DFT results

Calculations on Fe2Ni3 [I4/mmm] with BLYP yield an average DOS within approximately ±0.2 eV of the Fermi level of 0.696 states/eV per atom, a spin polarization P close to the Fermi level of -53.51 % and a max. atomic spin moment ms of 2.675 μ_B.
With rSCAN, we obtain for LaCaSi4 [P6/mmm] (remark: doubtful: it includes the strain energy of another functional's geometry) a formation energy per atom of -0.49 eV atom⁻¹.